Computed values

SOGGA11 gives a neutral Zn vacancy (7-fold site) in Y2PtZn5 [P21/m] (32-atom cell) a near-Fermi-level density of states (DOS, window half-width ≈ 0.4 eV) of 0.522 states/eV per atom.

HSE06 hybrid DFT predicts that GaAl₃Sr₆As₈ [P1, no. 1] has a calculated band gap of 1.74 eV.

r2SCAN meta-GGA gives CuLi₅O₄ [C2/m, no. 12] an effective mass of electrons of 1.17 m_e.

HSE06 hybrid DFT predicts that a neutral calcium vacancy (V_Ca) in InAgAuCa [F-43m, no. 216] (32-atom simulation cell) has a near-Fermi-level density of states (DOS, window half-width ≈ 0.4 eV) of 0.329 states/eV per atom.

HSE06 hybrid DFT predicts that a (11-20)-oriented surface of AlIn₃N₃P [P3m1, no. 156] (film thickness 5.3 Å) has a calculated Eg^dir of 1.530 eV.

HSEsol predicts that a (110)-oriented surface of AlIr₂Ta₂Sb [I-42d, no. 122] (film thickness 10.7 Å) (remark: doubtful: it includes the strain energy of another functional's geometry) has a surface formation energy of 2.62 J m⁻².

HISS+SOC predicts that a (010)-oriented surface of Cd₂BaCs₂Se₄ [C2/m, no. 12] (film thickness 6.7 Å) has a conduction band minimum below the vacuum level of 2.56 eV.

SCAN gives a neutral Y vacancy in YInSe3 [R3c] (30-atom cell, from the pure elements) (remark: doubtful: it includes the strain energy of another functional's geometry) a formation energy E_f of 6.80 eV.

optB88-vdW gives arsenic substituting for germanium (As_Ge) in Pd₅YCaGe₂ [P4/mmm, no. 123] (1 of 8 replaced) a near-Fermi-level density of states (DOS, window half-width ≈ 0.4 eV) of 0.466 states/eV per atom.

DFT-LDA gives the (001) surface of Zr2NiGe2 [C2/m] (8.5 Å film) a workfunction of 3.93 eV.

HSE06+D3 predicts that a two-dimensional crystal of YHBrI [R3m, no. 160] (3-layer) (remark: doubtful) has an E_vac − E_VBM of 6.86 eV.

r2SCAN meta-GGA predicts that a (110)-oriented surface of SnSrS₂ [P2₁/m, no. 11] (film thickness 8.8 Å) has a conduction band minimum below the vacuum level of 2.61 eV.

MS1 gives a neutral aluminum vacancy (V_Al) (site 2 of 10) in Al₅Ag [P3m1, no. 156] (in the aluminum-rich limit, using a cell of 48 atoms) (remark: doubtful: it includes the strain energy of another functional's geometry) a formation energy E_f of 0.42 eV.

HSE06 hybrid DFT gives a (001)-oriented surface of AlPtSc [Pnma, no. 62] (film thickness 3.8 Å) (remark: doubtful: it includes the strain energy of another functional's geometry) a surface formation energy of 1.58 J m⁻².

DFT (PBEsol) gives a (110)-oriented surface of BiNbZr₂ [P4/mmm, no. 123] (film thickness 12.9 Å) a near-Fermi-level density of states (DOS, window half-width ≈ 0.2 eV) of 0.776 states/eV per atom.

DFT (PBEsol) gives a (110)-oriented film of TaZrC (slab thickness of about 9 Å, indexed in the ordered cell, C atoms nearest the surface replaced with Ge) a near-Fermi-level density of states (DOS, window half-width ≈ 0.2 eV) of 0.826 states/eV per atom.

SevenNet-0 (machine-learned potential) gives Zn₄Pd₃Ti [P4/mmm, no. 123] an average volume per atom of 14.8 Å3/atom.

GAM gives A15 Mo₃Ge [Pm-3n, no. 223] a near-Fermi-level density of states (DOS, window half-width ≈ 0.4 eV) of 0.522 states/eV per atom.

HSE06 hybrid DFT predicts that silicon substituting for aluminum (Si_Al) (next to 2 As and 2 P) in Al₃InP₂As₂ [P-4m2, no. 115] (1 of 12 replaced) has a calculated highest occupied to lowest unoccupied eigenvalue gap of 0.000 eV.

LAK gives GaB₄As₅ [Imm2, no. 44] (remark: doubtful) a directional harmonic mean hole mass ⟨1/mh*⟩⁻¹ of 0.255 m_e.

MS1 gives SnTe [Pnma, no. 62] a near-Fermi-level density of states (DOS, window half-width ≈ 0.4 eV) of 0.091 states/eV per atom.

HSE12 predicts that the (101) surface of Cr2Co [I4/mmm] (9.4 Å film) has a near-Fermi-level density of states (DOS, window half-width ≈ 0.2 eV) of 0.483 states/eV per atom.

PET-OMAD-S (machine-learned potential) gives Zn₃HfMg₂ [P4/mmm, no. 123] a bulk modulus of 70 GPa.

DFT (PBEsol) predicts that RhGe₄ [P3₁21, no. 152] has a near-Fermi-level density of states (DOS, window half-width ≈ 0.4 eV) of 0.282 states/eV per atom.

r2SCAN meta-GGA gives a (001)-oriented surface of HfTlSe₂Cl [P2₁/m, no. 11] (film thickness 8.5 Å) a calculated band gap of 1.56 eV.

BEEF-vdW predicts that a neutral Ti vacancy in TiNb4C4 [I4/m] (36-atom cell) has a near-Fermi-level density of states (DOS, window half-width ≈ 0.4 eV) of 0.350 states/eV per atom.

DFT (PBEsol) gives a neutral oxygen vacancy (V_O) in RuTiBa₂O₆ [I4/mmm, no. 139] (30-atom simulation cell) a near-Fermi-level density of states (DOS, window half-width ≈ 0.4 eV) of 0.348 states/eV per atom, a spin polarization near the Fermi level of -47.03 %, a net spin magnetization integrated over the cell of 5.992 Bohr magnetons and a highest spin magnetic moment among all atomic sites of 1.457 Bohr magnetons.

DFT (PBEsol) gives a (110)-oriented surface of CuPtZr₄ [P4/mmm, no. 123] (film thickness 9.3 Å) a near-Fermi-level density of states (DOS, window half-width ≈ 0.2 eV) of 1.032 states/eV per atom.

r2SCAN meta-GGA predicts that a (110)-oriented surface of La₃Ba [P4/mmm, no. 123] (film thickness 7.9 Å) has an average nearest-neighbour interatomic distance of 3.587 angstrom, a film thickness t from the outermost nuclear positions of 6.620 angstrom and a minimum distance between any two atoms of 3.372 angstrom.

DFT (PBEsol) gives a (010)-oriented surface of TiMn₂S₄ [Cm, no. 8] (film thickness 4.8 Å) a workfunction of 5.29 eV.

r2SCAN meta-GGA gives a (110)-oriented surface of In₃HfSc₂ [P4/mmm, no. 123] (film thickness 4.5 Å) a near-Fermi-level density of states (DOS, window half-width ≈ 0.2 eV) of 1.165 states/eV per atom.

evGW@r2SCAN gives stannite SnCdCu₂S₄ a calculated highest occupied to lowest unoccupied eigenvalue gap of 0.231 eV.